Simulation summary

amorphous InGaZnO4 of low density (4.75 g/cm³), In atom (neighbours O at 2.02, 2.09, 2.10 and 2.16 Å; nearest metal In at 3.23 Å; 2.33 Å from the defect) at an O vacancy (charge +1; the missing O was bonded to 3 In and 1 Ga; nearest metals In at 2.0 Å, In at 2.3 Å, In at 2.5 Å, Ga at 2.7 Å and Zn at 3.5 Å) by LAK on r2SCAN geometries (remark: a learned potential made the glass; this form is never the stable one in HSE06) => atomic s spin population ρ_s in the PAW sphere 0.016 electrons, p-orbital spin population in the atom's PAW sphere 0.013 electrons, d contribution to the atomic spin moment inside the PAW sphere 0.007 electrons